First-principles data

formula; space group; case; theory; atomic volume [A^3/atom]
YHfIrZn; F-43m; -; HSE06; 19.3
tetragonal Pt₂CuAl intermetallic; I4/mmm, no. 139; -; OFR2; 13.6
tetragonal Co₂AlSi (cobalt aluminum silicide); P4/mmm, no. 123; -; PBEsol; 10.8
tetragonal GaAl₄N₅ (gallium aluminum nitride); I4/m, no. 87; at 8 gigapascals; r2SCAN+D4; 8.2
eta-Ti₃N₂; -; at 5 gigapascals; GFN1-xTB (tight binding); 10.6
monoclinic Ga₄Al₄P₃As₅; Cm, no. 8; -; PBE0; 21.9
hexagonal FrYTe₂ (francium yttrium telluride); P6₃/mmc, no. 194; -; PET-MAD-S 1.6 (machine-learned potential); 40.5
Ga2InSb2; P-3m1; -; PET-OMat-S (machine-learned potential); 28.8